Simulation summary

HSE06 (partly with r2SCAN force constants) + T-matrix and Boltzmann transport run on 3C-silicon carbide, manganese substituting for silicon, neutral defect with 3 unpaired electrons, concentration 1 × 10²⁰ cm⁻³, T = 300 K, RTA (remark: the same calculation in r2SCAN missed its lab check; leaves out scattering by the defect's spin or reorientation; rough, as its electronic state depends on the k-points; rough, as a distortion around the defect is nearly unstable) finished: phonon frequency (below which 50% of the heat is carried) = 9.6 THz, phonon mean free path (below which 50% of the heat is carried) = 37 nm
PBEsol (partly with r2SCAN force constants) + T-matrix and Boltzmann transport run on InAs (indium arsenide), nickel substituting for indium, neutral defect with 3 unpaired electrons, concentration 1 × 10²⁰ cm⁻³, T = 300 K, RTA (remark: the same calculation in r2SCAN missed its lab check; leaves out scattering by the defect's spin or reorientation; the change in the bonds probably reaches beyond the atoms calculated; from a small supercell, whose images affect the defect strongly; the host's gap nearly or wholly closes in this functional; sensitive to a small gap between the defect's levels) finished: phonon frequency (below which 50% of the heat is carried) = 0.92 THz, phonon mean free path (below which 50% of the heat is carried) = 320 nm